First-principles data

Compound & Space group & Case & Method & Remark & Result \\
\hline
β-gallium(III) oxide & - & nearest-neighbor Al$_\text{Ga}$–Si$_\text{Ga}$ pair, charge +1, at a 6-fold site of Ga and a 4-fold site of Ga, Cs symmetry, local vibrational mode: the 3rd highest of 4 & PBEsol at r2SCAN's lattice & its lab check passed, but had no case like this & harmonic vibrational frequency 836 cm⁻¹ \\
gas-phase protolysis Cu(hfac)(vtms) + N2H4 → Cu(NH2NH)(vtms) + Hhfac & - & Hhfac: hexafluoroacetylacetone (enol), hfac: hexafluoroacetylacetonate, vtms: vinyltrimethylsilane, SiC5H12 & collision-limit rate theory on PW6B95-D3(BJ)//ωB97X-D3(BJ) & the same calculation in ωB97M-V missed its lab check on rates; no saddle was found, and the real rate may be far lower & decadic logarithm of an upper limit on the reaction rate constant in cm³ per molecule per second at 100 °C in the high-pressure limit -30.6; decadic logarithm of an upper limit on the reaction rate constant in cm³ per molecule per second at 200 °C in the high-pressure limit -25.7; decadic logarithm of an upper limit on the reaction rate constant in cm³ per molecule per second at 300 °C in the high-pressure limit -22.6; decadic logarithm of an upper limit on the reaction rate constant in cm³ per molecule per second at 400 °C in the high-pressure limit -20.3 \\
polar Pca2₁ phase of HfO$_2$ with 6.25 cat.% Gd and compensating vacancies on 1.56% of O sites & - & (111) film, -1% biaxial strain, Hf$_{30}$Gd$_2$O$_{63}$ SQS cell, homogeneous polarization switching via the tetragonal phase & LDA & the same calculation in r2SCAN+rVV10 missed its lab check; real films switch at far lower fields & forward-switching intrinsic E$_c$, from the steepest gradient of the energy–polarization path 13.5 MV/cm; theoretical intrinsic coercivity from the steepest slope of the polarization-reversal path, backward 10.9 MV/cm \\
bare Ta(110) & - & surface Ta atom (bonded to 10 Ta, and to S of the adsorbate; level with the adsorbate-free surface's top heavy atom; one of 3 alike) beside reacted H2S (split into S (on Ta) and 2 × H (on Ta)), coverage 0.81 per nm² & r2SCAN on r2SCAN+rVV10 geometries & other products may be lower & Bader atomic charge q(Ta) in the electronic ground state 0.22 e; Bader charge of Ta with the core hole (hole charge included) -0.49 e; spread of initial-state Ta 4f7/2 binding-energy shifts over like sites (maximum minus minimum) 0.23 eV \\
amorphous In-Ga-Zn-O (In:Ga:Zn = 1:3:2) & - & O atom (neighbours Ga at 1.79 Å (which has 4 O), Ga at 1.86 Å (4 O), Ga at 2.02 Å (5 O)), non-defective cell, melt-quench realization 6, spectrum broadened by 1 eV, photon energies calibrated using the experimental ZnO peak & r2SCAN with a full core hole & such values missed their lab check; a learned potential made the glass & O K-edge onset energy (σ = 0.25 Mb) 532.92 eV; normalized first moment of the O K-edge XAS spectrum over 528–548 eV 538.83 eV; oxygen K-edge absorption peak energy (1st of 2 peaks) 535.0 eV; E$_{peak}$ (O K-edge XAS, 2nd of 2 peaks) 540.8 eV \\
surface step Si$_3$H$_8$* → SiH$_3$SiH$_2$* + SiH$_3$* on Si-terminated C54-TiSi$_2$(111) with a preadsorbed F coverage of 15.4 nm⁻² & - & A = 1.36 nm² & harmonic transition-state theory on optB88-vdW//rev-vdW-DF2 & the same calculation in rev-vdW-DF2 missed its lab check on clean surfaces' barriers; the surface itself rearranges; the layer rearranges into a lower form than its reference; an adsorbed state may be short-lived; it may split as it lands; the layer has a lower arrangement that the search missed; counts from the reactant's rearranged layer; the top may be too high, as its layer is in a higher form than the reactant's; may include a further rebuilding of the surface; only an estimate, as no saddle converged & log10 k$_f$(200 °C) in s⁻¹ -21.3; log10 k$_f$(300 °C) in s⁻¹ -15.8; log10 k$_f$(400 °C) in s⁻¹ -12.0 \\
fluorinated bixbyite Y2O3(111), with 3.1 bridging F per nm² & - & Cl atom (bonded to 2 Y of the surface) of reacted SiMe3Cl (split into C3H9Si (on O) and Cl (on Y)), coverage 0.52 per nm² & r2SCAN ΔSCF on r2SCAN+rVV10 geometries & not checked against measurements; other products may be lower & ΔBE(Cl 2p3/2) relative to gas-phase (CH3)3SiCl (Cl bonded to Si) -2.39 eV; initial-state part of the Cl 2p3/2 shift (relative to Cl bonded to Si in gaseous SiMe3Cl) -1.02 eV; final-state (screening) part of the Cl 2p3/2 shift (relative to Cl bonded to Si in gaseous SiMe3Cl) -1.37 eV \\
orthorhombic perovskite PZO & Pbam & Mn$_\text{Zr}$ & HSE06 & this method missed its lab check on levels & zero-phonon line for hole capture in charge state -2 1.97 eV; Franck–Condon shift for hole capture at charge -2 1.59 eV; mean phonon energy ħω for hole capture at q = -2 53 meV; Huang–Rhys factor S (lower bound, hole capture, q = -2) 30.3; ΔE$_b$ (classical, nonradiative hole capture, q = -2) 0.02 eV \\
polar Pca2₁ phase of HfO$_2$ with 6.25 cat.% Lu and compensating vacancies on 1.56% of O sites & - & (111) film, -2% biaxial strain, Hf$_{30}$Lu$_2$O$_{63}$ SQS cell, homogeneous polarization switching via the tetragonal phase & r2SCAN & not checked against measurements & transition-state energy for polarization switching, relative to the initial polar state 51.4 meV per formula unit; energy offset of the reversed-polarization state from the starting state, without dopant migration 12.3 meV per formula unit; P$_s$ = ΔP/2 along the c axis 51.2 μC cm⁻² \\
tetragonal SrTiO3 & I4/mcm & F on O's site next to a vacancy of Ti, charge -3, on the O site with 2 Ti at 1.96 Å and 4 Sr at 2.67 to 2.85 Å, atom: Sr with 1 F at 2.54 Å and 11 O at 2.63 to 3.01 Å, 2.5 Å from the defect & r2SCAN & - & ground-state q$_{Bader}$(Sr) 1.63 e; defect-induced change in the Bader charge on strontium 0.00 e \\
interstitially incorporated In in amorphous TiO$_2$ & - & charge q = +3, average of all cells & r2SCAN & a learned potential made the glass & Bader charge of indium (In) at the saddle point of the diffusion hop 2.00 e; N↑ − N↓ at the saddle point of migration 0.0 μB; In nearest-neighbor distance at the top of the migration barrier 2.03 Å; elastic strain energy of the glass network at the migration transition state 5.02 eV \\
amorphous In-Zn oxide (In:Zn = 1:2) & - & O atom (of a hydroxyl; neighbours In at 2.15 Å (which has 6 O), In at 2.16 Å (5 O); H at 1.005 Å; 1.01 Å from the defect) at interstitial H (charge +1; as a hydroxyl; nearest metals Zn at 2.2 Å, In at 2.5 Å, In at 2.7 Å, Zn at 2.8 Å and Zn at 2.9 Å) & HSE06 ΔSCF on r2SCAN geometries & a learned potential made the glass; without the cell's charged background, about 0.2 eV higher per unit of positive charge & XPS chemical shift ΔE$_b$ of the O 1s level relative to its mean in the defect-free film 0.76 eV \\
3R-molybdenum disulphide & R3m & Ag$_\text{i}$ & DD-RSH-CAM & a lower state may be missing; a less sure level; may be too deep; less sure for a partly filled d or f shell; this method missed its lab check & ε(1+/0) − E$_v$ 1.17 eV; E$_c$ − ε(1+/0) 0.15 eV \\
Ga-Zn-O in the amorphous phase (Ga:Zn at. ratio 2:1) & - & O atom (bonded to 1 Ga and 2 Zn; 3.00 Å from the defect) at interstitial H (charge -1; as a hydroxyl; nearest metals Ga at 2.5 Å, Zn at 2.5 Å, Zn at 2.5 Å, Ga at 3.0 Å and Ga at 3.0 Å) & r2SCAN & not checked against measurements; a learned potential made the glass; metals trap two of the electrons; includes a lasting rearrangement of the glass; without the cell's charged background, about 0.2 eV higher per unit of positive charge; with the core hole its sign may differ & O 1s binding energy shift without final-state effects, relative to the O average in the defect-free film -0.63 eV; initial-state O 1s core-level binding energy shift relative to the same atom in the defect-free structure -0.25 eV \\
rutile TiO2 & P42/mnm & Ta on Ti's site, charge +1, atom: Ti with 6 O at 1.94 to 1.99 Å, 4.6 Å from the defect & r2SCAN ΔSCF & such values missed their lab check, which had only other elements & Ti 2p core-level shift relative to the perfect crystal -0.02 eV; initial-state contribution to the Ti 2p core-level shift relative to the perfect crystal -0.03 eV; ΔE$_B$(Ti 2p) due to final-state effects (vs. the pristine host) 0.01 eV \\
MgAl2O4 spinel & Fd-3m & Zn on Al's site & HSE06 & a lower state may be missing; not checked against measurements & ZPL (e⁻ capture at q = 0) 5.78 eV; E$_{rel}$ (e⁻ capture at q = 0) 0.89 eV; mean phonon energy of the q → q − 1 electron-capture transition with q = 0 79 meV; lower limit on the Huang–Rhys factor for electron capture by a center of charge 0 11.3; classical NMP barrier (e⁻ capture, initial charge state 0) 6.70 eV; peak emission energy E$_{em}$ for electron capture at charge 0 (if radiative) 4.89 eV \\